DFT results

According to PBE+U, orthorhombic K$_2$NiCrF$_7$ (Imma) has a formation energy of -2.90 eV per atom.

At the HSE06@PBE level, hexagonal ZnSnTe$_2$ (P$\bar{6}$m2) shows a calculated lowest direct bandgap of 0.678 eV.